Computed values

At the r2SCAN level, Hf3AlC2 (hafnium aluminum carbide) [C2/m, No. 12] shows a calculated band gap Eg of 0.00 eV.

At the HSE06 level, W6TeI10 [R32, No. 155] shows a calculated band gap Eg of 2.35 eV.

At the r2SCANh level, Ag47RhS24 (silver rhodium sulfide) [Amm2, No. 38] shows a calculated band gap Eg of 1.17 eV.

According to HSE06, KCuO (potassium copper oxide) [Ibca, No. 73] has a calculated band gap Eg of 3.35 eV.

According to HSE06, Sn(OH)F [P2_12_12_1, No. 19] has a calculated band gap Eg of 3.44 eV.

At the HSE06 level, Li2ZnZr2N4 (lithium zinc zirconium nitride) [P3m1, No. 156] shows a calculated band gap Eg of 1.77 eV.

According to DD-RSH-CAM with spin-orbit coupling, sodium lanthanum titanate [C2/m, No. 12] has a calculated band gap Eg of 4.74 eV.

According to r2SCAN+rVV10, Sr2MgCdAs2Te [R3m, No. 160] has a calculated band gap Eg of 1.23 eV.